Simulation summary

tetragonal Ti₃RuPd₄(110) (P4/mmm), 11.2 Å film / r²SCAN+D3(BJ) / WF 4.43 eV
monoclinic CdSnO₂ (Pm), neutral Cd-site vacancy (site 3 of 3), 24-atom cell, from the pure elements / DFT-LDA (remark: doubtful: it includes the strain energy of another functional's geometry) / E_form 1.08 eV
VNbO4 (Pmma) / DFT-LDA / theoretical energy band gap 0.00 eV
monoclinic TiAu₄ (C2/m), substitutional Bi on the Ti site, 1 in 6 / r²SCAN+rVV10 (remark: doubtful: it includes the strain energy of another functional's geometry) / energy of substitution 2.49 eV
monoclinic YScAlInN₄ (P2/m), neutral Sc-site vacancy, 32-atom cell, from the pure elements / MACE-MPA-0+D3(BJ) (machine-learned potential) / E_form 6.57 eV
tetragonal Mg₈Bi(100) (I4/mmm), 9.7 Å film / SevenNet-0 (machine-learned potential) / surface energy 0.52 J/m²
rhombohedral Mg₄Pt₃(0001) (R3̄m), 7.1 Å film / DFT (PBEsol) / WF 3.23 eV
trigonal GdIrIn (P31m) / HSE06 hybrid DFT / electronic DOS in a window of about ±0.4 eV centered on the Fermi energy 0.521 states/eV per atom / spin polarization near the Fermi level 10.50 % / maximum site-projected spin moment 7.131 μ_B
monoclinic Li₂In₄Bi₂SeS₃ (C2) / r2SCAN meta-GGA / average nearest-neighbor distance around Se (CN = 4) 2.619 Å / average nearest-neighbor distance around S (CN = 4) 2.514 Å
TaMoS3Te (P2/m), sheet, 1 layer / PET-MAD-S 1.6 (machine-learned potential) (remark: doubtful: it includes the strain energy of another functional's geometry) / heat of formation -0.90 eV atom⁻¹
orthorhombic InAlN₂(010) (Pna2₁), 13.3 Å film / PET-OMAD-S (machine-learned potential) / surface energy 1.83 J/m²
Ti4Co5Cu (P4/mmm) / DFT (PBEsol) / theoretical energy band gap 0.00 eV